Task: estimate the r2SCAN result for tetragonal intermetallic La9In2Ga [P4/mmm].
Answer: magnetisation 0.063 T and spin polarisation at Fermi level 13 %

Task: estimate the r2SCAN result for YSc3 [Imm2].
Answer: magnetisation 0.29 T and spin polarisation at Fermi level -10 %